Simulation summary

Q: What does r2SCAN+rVV10 give for a free-standing (011) film of 8 cation layers cut from polar orthorhombic (Pca21) Hf0.5Zr0.5O2 (polar axis c, Hf and Zr in alternate planes, at -3% biaxial strain, bare, faces named by its polarization as cut) (remark: this method missed its lab check; the film left that phase as it relaxed, and what it became depends on the search)?
A: The cation interlayer relaxation Δd_1,2 vs. bulk (counted from the P+ surface) is -32.8 %, the cation interlayer relaxation Δd_2,3 vs. bulk (counted from the P+ surface) is 35.1 %, the cation interlayer relaxation Δd_3,4 vs. bulk (counted from the P+ surface) is -25.0 %, the cation interlayer relaxation Δd_4,5 vs. bulk (counted from the P+ surface) is 29.8 %, the cation interlayer relaxation Δd_5,6 vs. bulk (counted from the P+ surface) is -25.1 % and the cation interlayer relaxation Δd_6,7 vs. bulk (counted from the P+ surface) is 35.1 %.

Task: estimate the r2SCAN+rVV10 result for a free-standing ZrO2 slab (parent phase: non-polar orthorhombic Pbcn, orientation: (111), cation layers: 5) (orientation given for a 5.0 × 5.6 × 5.2 Å bulk cell, each surface with 2 NH in place of 2 O per 48 Å²) (remark: not checked against measurements; the Pbcn crystal isn't quite a minimum; it may have no barrier to the lower form; only metastable).
Answer: percent change in the distance between cation planes 1 and 2 with respect to the bulk (counting inward from each surface and averaging the two) -3.9 % and percent change in the distance between cation planes 2 and 3 with respect to the bulk (counting inward from each surface and averaging the two) 0.9 %

Task: estimate the r2SCAN+rVV10 result for a free-standing (111) film of 5 cation layers cut from monoclinic (P21/c) HfO2 (with 5 H2O taken up on each face per 49 Å² cell) (remark: not checked against measurements).
Answer: percent change in the distance between cation planes 1 and 2 with respect to the bulk (counting inward from each surface and averaging the two) 0.1 % and percent change in the distance between cation planes 2 and 3 with respect to the bulk (counting inward from each surface and averaging the two) 0.1 %